Compound, Method, Remark, Energy of reaction with all species adsorbed separately [eV]
the reaction CH2CHCH2O* → CH2CHCHO* + H* on Ru(0001), RPBE//rev-vdW-DF2, not checked against measurements, -0.37
the reaction Mo((CH3)3CN)* → Mo* + (CH3)3CN* on Mo(321), r2SCAN+rVV10//rev-vdW-DF2, this method puts whole depositions too far uphill, 0.12